Within r2SCAN + transition-state theory, interstitial H in amorphous In-Ga-Zn oxide (In:Ga:Zn = 1:4:1) (174-atom sample no. 6) (remark: a learned potential made the glass; the activation energy is too high, to judge by measurements) is found to have a diffusion activation energy of the defect (charge state +1, 100–400 °C) of 1.32 eV and a common logarithm of the pre-exponential diffusion constant D₀ in cm² s⁻¹, charge state +1, 100 to 400 °C of -1.1.